ordered AsTa0.5Nb0.5O4 (space group Pm, monoclinic) by DFT (PBEsol) -> average As-site bond length (7 nearest neighbors) 2.313 angstrom